Formula, Symmetry, System, Functional, Remark, Result
α-aluminum(III) oxide, "R-3c, rhombohedral", "Y-Si pair (Y_{Al}–Si_{Al}), charge +1, atom: Y with 9 O at 2.05 to 2.99 Å, part of the defect", PBEsol ΔSCF on r²SCAN geometries, "such values missed their lab check, which had only other elements", Y 3d core-level binding energy shift relative to substitutional Y on the Al site in charge state 0 0.49 eV
bixbyite yttrium sesquioxide, -, "vacancy-Si pair (V_{O}–Si_{Y}), charge -3, on the Y site with 6 O at 2.25 to 2.33 Å, atom: Y with 5 O at 2.28 to 2.34 Å and 1 Si at 2.82 Å, 2.4 Å from the defect", r²SCAN ΔSCF, "such values missed their lab check, which had only other elements", Y 3d binding energy shift with respect to the corresponding site in the pristine bulk -1.49 eV; ΔEB(Y 3d) relative to the perfect-crystal Y site average -1.41 eV; Y 3d initial-state CLS vs. the equivalent site in defect-free bulk -0.81 eV; final-state relaxation contribution to the Y 3d BE shift from the perfect-lattice value at the same site -0.68 eV